First-principles data

transition-state theory on optB88-vdW//r2SCAN+rVV10 (no better than guessing on published processes) gives the initial uptake of bis(cyclopentadienyl)cobalt after the inhibitor aniline (100 Pa; a layer with a one-molecule gap in each cell wherever it stays) on clean Cu(111) vs. amorphous SiO2 with 4.1 OH/nm² (partial pressure of the precursor: 10 Pa) (remark: r2SCAN+rVV10 missed its lab check on sticking probabilities; first steps on ideal surfaces, not a film's selectivity; one patch of a glass that a learned potential made; the slab has a lower form; this approach missed its lab check on selectivity; uptake on Cu(111) is rough) a log10 of the uptake rate on Cu(111) over that on SiO2 (150 °C) of 2.2, a log10 of the uptake rate on Cu(111) over that on SiO2 (250 °C) of 0.6 and a log10 of the uptake rate on Cu(111) over that on SiO2 (350 °C) of -0.5.